Relaxed structures from a DFT study of the etch step (*Ge)2GeBr2 + HBr(g) → (*Ge)GeBr3 + *GeH (HBr breaking the Ge-Ge back bond; once the site has reacted with 1 HBr) on Ge(100)-(2×1), with one H on each dimer atom

They can include metastable forms, forms that only their symmetry keeps from distorting, and reference structures, such as a clean host or a free molecule. Many lattices were held, and may come from another functional. Learned potentials proposed many of the starting structures, and made any amorphous part.

A slab (3 Br, 56 Ge and 25 H atoms), relaxed in r2SCAN+rVV10 with the first 32 atoms held:
84
Lattice="11.3135 0 0 0 11.3135 0 0 0 27.5" pbc="T T F"
H 3.677 0.849 6.007
H 9.331 0.846 6
H 4.808 1.98 6.007
H 10.467 1.982 6
H 0.846 3.674 6
H 6.505 3.677 6.007
H 1.982 4.811 6
H 7.637 4.808 6.007
H 3.674 6.503 6
H 9.334 6.505 6.007
H 4.811 7.639 6
H 10.465 7.637 6.007
H 0.849 9.334 6.007
H 6.503 9.331 6
H 1.98 10.465 6.007
H 7.639 10.467 6
Ge 2.828 0 6.937
Ge 8.485 0 6.937
Ge 0 2.828 6.937
Ge 5.657 2.828 6.937
Ge 2.828 5.657 6.937
Ge 8.485 5.657 6.937
Ge 0 8.485 6.937
Ge 5.657 8.485 6.937
Ge 1.414 1.414 8.352
Ge 7.071 1.414 8.352
Ge 4.243 4.243 8.352
Ge 9.899 4.243 8.352
Ge 1.414 7.071 8.352
Ge 7.071 7.071 8.352
Ge 4.243 9.899 8.352
Ge 9.899 9.899 8.352
Ge 11.288 0.026 9.766
Ge 2.839 2.843 9.765
Ge 8.513 2.799 9.765
Ge 0.01 5.642 9.754
Ge 5.628 5.686 9.767
Ge 2.846 8.467 9.765
Ge 8.469 8.477 9.765
Ge 5.672 11.305 9.756
Ge 4.284 1.436 11.141
Ge 7.071 4.244 11.087
Ge 9.882 7.034 11.135
Ge 1.411 9.903 11.095
Ge 1.433 4.26 11.203
Ge 7.053 9.88 11.206
Ge 9.898 1.415 11.276
Ge 4.236 7.077 11.273
Ge 2.838 0.008 12.456
Ge 5.716 2.87 12.538
Ge 8.458 5.596 12.527
Ge 11.303 8.481 12.458
Ge 0.042 2.884 12.665
Ge 2.781 5.682 12.713
Ge 5.634 8.527 12.714
Ge 8.429 11.272 12.666
Ge 1.494 1.371 13.969
Ge 7.018 1.438 14.05
Ge 4.229 4.151 14.01
Ge 7.175 7.074 13.996
Ge 9.943 9.823 13.975
Ge 9.88 4.3 14.05
Ge 1.311 7.181 14.051
Ge 4.135 9.998 14.051
H 9.969 1.348 14.946
Ge 0.461 10.857 15.207
Ge 5.123 0.536 15.316
Ge 3.337 2.281 15.309
Ge 8.893 2.424 15.259
Ge 5.713 5.609 15.291
Ge 10.779 6.193 15.322
Ge 9.03 7.976 15.306
Ge 2.206 9.107 15.283
H 2.943 2.685 16.743
Br 4.444 7.041 16.662
H 8.608 8.37 16.737
H 0.082 11.245 16.655
H 5.487 0.159 16.768
H 8.839 2.48 16.789
H 11.153 5.83 16.772
H 2.431 8.87 16.789
Br 6.803 4.439 16.992
H 3.014 5.53 17.989
Br 2.071 4.821 18.807

A slab (3 Br, 56 Ge and 25 H atoms), relaxed in r2SCAN+rVV10 with the first 32 atoms held:
84
Lattice="11.3135 0 0 0 11.3135 0 0 0 27.5" pbc="T T F"
H 3.677 0.849 6.007
H 9.331 0.846 6
H 4.808 1.98 6.007
H 10.467 1.982 6
H 0.846 3.674 6
H 6.505 3.677 6.007
H 1.982 4.811 6
H 7.637 4.808 6.007
H 3.674 6.503 6
H 9.334 6.505 6.007
H 4.811 7.639 6
H 10.465 7.637 6.007
H 0.849 9.334 6.007
H 6.503 9.331 6
H 1.98 10.465 6.007
H 7.639 10.467 6
Ge 2.828 0 6.937
Ge 8.485 0 6.937
Ge 0 2.828 6.937
Ge 5.657 2.828 6.937
Ge 2.828 5.657 6.937
Ge 8.485 5.657 6.937
Ge 0 8.485 6.937
Ge 5.657 8.485 6.937
Ge 1.414 1.414 8.352
Ge 7.071 1.414 8.352
Ge 4.243 4.243 8.352
Ge 9.899 4.243 8.352
Ge 1.414 7.071 8.352
Ge 7.071 7.071 8.352
Ge 4.243 9.899 8.352
Ge 9.899 9.899 8.352
Ge 5.667 0.014 9.782
Ge 11.289 0.022 9.759
Ge 2.837 2.845 9.772
Ge 8.498 2.8 9.764
Ge 0.029 5.637 9.751
Ge 5.621 5.68 9.764
Ge 2.847 8.452 9.757
Ge 8.464 8.5 9.758
Ge 7.063 4.25 11.092
Ge 9.915 7.065 11.084
Ge 1.417 9.894 11.076
Ge 4.276 1.476 11.19
Ge 1.432 4.241 11.229
Ge 7.052 9.895 11.227
Ge 9.894 1.411 11.256
Ge 4.223 7.059 11.272
Ge 8.505 5.631 12.427
Ge 2.837 11.292 12.447
Ge 11.309 8.49 12.455
Ge 5.727 2.921 12.624
Ge 0.03 2.839 12.67
Ge 5.636 8.495 12.689
Ge 8.455 11.294 12.688
Ge 2.764 5.677 12.755
Ge 7.169 7.014 13.895
Ge 1.44 1.275 13.96
Ge 9.862 4.306 13.966
Ge 9.93 9.802 13.989
Ge 4.144 9.951 14.025
Ge 7.034 1.451 14.077
Ge 4.144 4.125 14.137
Ge 1.282 7.17 14.065
H 6.376 5.927 14.641
Ge 8.951 7.95 15.248
Ge 5.13 0.477 15.295
Ge 3.271 2.141 15.303
Ge 10.705 6.194 15.277
Ge 2.257 9.038 15.303
Ge 0.465 10.77 15.255
Ge 8.567 2.823 15.385
H 9.56 1.889 16.112
H 7.834 3.66 16.439
Ge 4.556 5.228 16.397
H 5.476 0.091 16.75
H 2.845 2.444 16.749
H 10.955 5.818 16.75
H 8.549 8.348 16.683
H 0.095 11.197 16.693
H 2.604 8.705 16.765
Br 5.421 7.331 16.991
Br 2.367 5.415 17.208
Br 5.523 3.757 17.938

A slab (3 Br, 56 Ge and 25 H atoms), relaxed in r2SCAN+rVV10 with the first 32 atoms held:
84
Lattice="11.3135 0 0 0 11.3135 0 0 0 27.5" pbc="T T F"
H 3.677 0.849 6.007
H 9.331 0.846 6
H 4.808 1.98 6.007
H 10.467 1.982 6
H 0.846 3.674 6
H 6.505 3.677 6.007
H 1.982 4.811 6
H 7.637 4.808 6.007
H 3.674 6.503 6
H 9.334 6.505 6.007
H 4.811 7.639 6
H 10.465 7.637 6.007
H 0.849 9.334 6.007
H 6.503 9.331 6
H 1.98 10.465 6.007
H 7.639 10.467 6
Ge 2.828 0 6.937
Ge 8.485 0 6.937
Ge 0 2.828 6.937
Ge 5.657 2.828 6.937
Ge 2.828 5.657 6.937
Ge 8.485 5.657 6.937
Ge 0 8.485 6.937
Ge 5.657 8.485 6.937
Ge 1.414 1.414 8.352
Ge 7.071 1.414 8.352
Ge 4.243 4.243 8.352
Ge 9.899 4.243 8.352
Ge 1.414 7.071 8.352
Ge 7.071 7.071 8.352
Ge 4.243 9.899 8.352
Ge 9.899 9.899 8.352
Ge 11.287 0.026 9.766
Ge 2.837 2.844 9.765
Ge 8.514 2.8 9.766
Ge 0.008 5.642 9.757
Ge 5.629 5.685 9.767
Ge 2.846 8.467 9.766
Ge 8.47 8.475 9.766
Ge 5.672 11.303 9.753
Ge 4.281 1.43 11.134
Ge 7.072 4.244 11.089
Ge 9.878 7.032 11.141
Ge 1.41 9.902 11.096
Ge 1.433 4.26 11.206
Ge 7.053 9.88 11.205
Ge 9.898 1.415 11.277
Ge 4.238 7.078 11.272
Ge 2.835 0.009 12.458
Ge 5.72 2.854 12.524
Ge 8.447 5.6 12.541
Ge 11.304 8.479 12.46
Ge 0.04 2.886 12.667
Ge 2.788 5.68 12.714
Ge 5.631 8.532 12.712
Ge 8.432 11.268 12.666
Ge 1.493 1.374 13.971
Ge 7.014 1.431 14.047
Ge 4.246 4.136 13.994
Ge 7.164 7.089 14.01
Ge 9.946 9.821 13.976
Ge 9.874 4.297 14.056
Ge 1.315 7.18 14.053
Ge 4.136 10.002 14.053
H 9.965 1.343 14.955
Ge 0.465 10.856 15.207
Ge 5.123 0.535 15.324
Ge 3.341 2.285 15.305
Ge 8.886 2.419 15.263
Ge 5.713 5.595 15.289
Ge 10.779 6.193 15.32
Ge 9.032 7.979 15.314
Ge 2.211 9.108 15.285
H 2.946 2.71 16.736
Br 4.232 6.82 16.654
H 8.62 8.373 16.747
H 0.085 11.24 16.655
H 5.487 0.162 16.774
H 8.819 2.469 16.792
H 11.157 5.828 16.772
H 2.451 8.884 16.792
Br 6.907 4.542 16.995
H 5.688 8.271 17.99
Br 6.387 9.213 18.818

A slab (3 Br, 56 Ge and 25 H atoms), relaxed in r2SCAN+rVV10 with the first 32 atoms held:
84
Lattice="11.3135 0 0 0 11.3135 0 0 0 27.5" pbc="T T F"
H 3.677 0.849 6.007
H 9.331 0.846 6
H 4.808 1.98 6.007
H 10.467 1.982 6
H 0.846 3.674 6
H 6.505 3.677 6.007
H 1.982 4.811 6
H 7.637 4.808 6.007
H 3.674 6.503 6
H 9.334 6.505 6.007
H 4.811 7.639 6
H 10.465 7.637 6.007
H 0.849 9.334 6.007
H 6.503 9.331 6
H 1.98 10.465 6.007
H 7.639 10.467 6
Ge 2.828 0 6.937
Ge 8.485 0 6.937
Ge 0 2.828 6.937
Ge 5.657 2.828 6.937
Ge 2.828 5.657 6.937
Ge 8.485 5.657 6.937
Ge 0 8.485 6.937
Ge 5.657 8.485 6.937
Ge 1.414 1.414 8.352
Ge 7.071 1.414 8.352
Ge 4.243 4.243 8.352
Ge 9.899 4.243 8.352
Ge 1.414 7.071 8.352
Ge 7.071 7.071 8.352
Ge 4.243 9.899 8.352
Ge 9.899 9.899 8.352
Ge 11.287 0.024 9.765
Ge 2.842 2.842 9.765
Ge 8.513 2.797 9.765
Ge 0.008 5.644 9.753
Ge 5.629 5.684 9.767
Ge 2.846 8.467 9.766
Ge 8.468 8.481 9.766
Ge 5.673 11.305 9.758
Ge 4.286 1.436 11.144
Ge 7.069 4.238 11.087
Ge 9.88 7.039 11.134
Ge 1.41 9.902 11.098
Ge 1.437 4.261 11.195
Ge 7.054 9.884 11.213
Ge 9.895 1.409 11.275
Ge 4.241 7.081 11.271
Ge 2.838 0.007 12.459
Ge 5.722 2.862 12.547
Ge 8.45 5.601 12.517
Ge 11.3 8.483 12.465
Ge 0.045 2.881 12.648
Ge 2.786 5.682 12.703
Ge 5.639 8.527 12.721
Ge 8.426 11.277 12.683
Ge 1.492 1.377 13.965
Ge 4.232 4.155 13.999
Ge 9.887 4.304 14.014
Ge 7.169 7.061 14.006
Ge 1.321 7.178 14.046
Ge 9.929 9.816 13.991
Ge 7.023 1.446 14.082
Ge 4.14 10.004 14.056
H 9.978 1.37 14.997
Ge 0.473 10.845 15.191
Ge 5.111 0.546 15.33
Ge 3.329 2.297 15.302
Ge 8.904 2.464 15.262
Ge 5.687 5.615 15.305
Ge 10.79 6.177 15.301
Ge 9.034 7.947 15.313
Ge 2.22 9.097 15.286
H 2.927 2.71 16.734
Br 4.379 6.988 16.664
H 0.109 11.236 16.655
H 5.432 0.168 16.79
H 8.884 2.626 16.78
H 11.162 5.794 16.75
H 8.623 8.293 16.754
H 2.428 8.88 16.796
Br 6.77 4.415 16.991
H 9.691 11.114 17.393
Br 8.358 11.073 17.917

A slab (3 Br, 56 Ge and 25 H atoms), relaxed in r2SCAN+rVV10 with the first 32 atoms held:
84
Lattice="11.3135 0 0 0 11.3135 0 0 0 27.5" pbc="T T F"
H 3.677 0.849 6.007
H 9.331 0.846 6
H 4.808 1.98 6.007
H 10.467 1.982 6
H 0.846 3.674 6
H 6.505 3.677 6.007
H 1.982 4.811 6
H 7.637 4.808 6.007
H 3.674 6.503 6
H 9.334 6.505 6.007
H 4.811 7.639 6
H 10.465 7.637 6.007
H 0.849 9.334 6.007
H 6.503 9.331 6
H 1.98 10.465 6.007
H 7.639 10.467 6
Ge 2.828 0 6.937
Ge 8.485 0 6.937
Ge 0 2.828 6.937
Ge 5.657 2.828 6.937
Ge 2.828 5.657 6.937
Ge 8.485 5.657 6.937
Ge 0 8.485 6.937
Ge 5.657 8.485 6.937
Ge 1.414 1.414 8.352
Ge 7.071 1.414 8.352
Ge 4.243 4.243 8.352
Ge 9.899 4.243 8.352
Ge 1.414 7.071 8.352
Ge 7.071 7.071 8.352
Ge 4.243 9.899 8.352
Ge 9.899 9.899 8.352
Ge 11.288 0.026 9.766
Ge 2.839 2.843 9.766
Ge 8.514 2.799 9.766
Ge 0.008 5.642 9.754
Ge 5.629 5.686 9.767
Ge 2.847 8.466 9.764
Ge 8.47 8.478 9.766
Ge 5.672 11.304 9.755
Ge 4.286 1.435 11.138
Ge 7.075 4.245 11.086
Ge 9.883 7.038 11.136
Ge 1.412 9.902 11.094
Ge 1.432 4.26 11.2
Ge 7.054 9.881 11.205
Ge 9.9 1.416 11.276
Ge 4.238 7.079 11.271
Ge 2.839 0.009 12.454
Ge 5.721 2.866 12.532
Ge 8.46 5.598 12.527
Ge 11.304 8.485 12.459
Ge 0.043 2.886 12.664
Ge 2.78 5.684 12.709
Ge 5.635 8.529 12.713
Ge 8.431 11.272 12.665
Ge 1.496 1.373 13.965
Ge 7.02 1.438 14.05
Ge 4.232 4.148 13.996
Ge 7.178 7.079 13.996
Ge 1.313 7.184 14.049
Ge 9.945 9.825 13.977
Ge 9.881 4.301 14.051
Ge 4.137 10 14.051
H 9.972 1.349 14.949
Ge 0.465 10.862 15.205
Ge 5.124 0.537 15.315
Ge 3.34 2.286 15.303
Ge 8.896 2.426 15.261
Ge 5.707 5.61 15.279
Ge 10.782 6.196 15.321
Ge 9.032 7.979 15.306
Ge 2.207 9.109 15.282
Br 4.399 7.009 16.648
H 2.946 2.694 16.737
H 8.61 8.371 16.74
H 0.09 11.251 16.654
H 5.483 0.163 16.771
H 8.84 2.481 16.79
H 11.152 5.836 16.774
H 2.433 8.875 16.789
Br 6.799 4.447 16.985
H 3.043 5.471 18.089
Br 2.087 4.768 18.896
